DFT results

- gaseous C6H5Br⁺, doublet, cation of: bromobenzene: ωB97X-D3(BJ) Br partial atomic charge (Hirshfeld) 0.30 e, Hirshfeld net atomic charge of the C with no bonded H neighbors 0.06 e, min. signed Hirshfeld charge on one CH unit 0.11 e, most positive CH group charge (Hirshfeld) 0.20 e, spin population (Hirshfeld) of the bromine atom 0.27, Hirshfeld Nα − Nβ for the C atom bearing no H 0.23